With DFT-LDA, we obtain for Mn2Ge in P63/mmc (+0.5% equibiaxial strain in (0001)) a net moment of 1.7 μB per atom.
Calculations on LaMn2Ga2C in P4/mmm with DFT (PBEsol) yield a net moment of 0.2 μB per atom.
With LDA+U, we obtain for GdHBr2 in P63/mmc a net moment of 1.7 μB per atom.
With rVV10, we obtain for WFe4 in I4/mmm a net moment of 1.7 μB per atom.